Simulation summary

crystal	system	theory	remark	result
OH-terminated amorphous HfO₂ (6.7 OH nm⁻²)	reaction C6H15Si* + H2O → C6H16OSi + H* at a full inhibitor layer of butyl(dimethylamino)dimethylsilane (bound by SiMe2(nBu)(NMe2) + H* → SiC6H15* + C2H7N; 2.5 per nm²), 1.19 nm² supercell	ωB97M-V//r2SCAN+rVV10	r2SCAN+rVV10 missed its lab check on layers' densities and losses; one patch of a glass that a learned potential made; other bonds change too	reaction energy (from the separated reactants to the separated products) 1.29 eV; desorption energy of the gaseous product 1.45 eV
bare copper(111)	reaction [C6H6N]* + Cu(hfac)2 → hfac* + [C6H6N]Cu(hfac) (Cu(hfac)2 = bis(hexafluoroacetylacetonato)copper) at a full inhibitor layer of aniline (bound by aniline → C6H6N* + ½ H2; 5.4 per nm²), less one molecule per cell,, 1.48 nm² supercell	r2SCAN+rVV10	not checked against measurements; a product has no bond to the surface, and might desorb; a surface atom is drawn up, over an unknown barrier	reaction energy (from the separated reactants to the separated products) 2.75 eV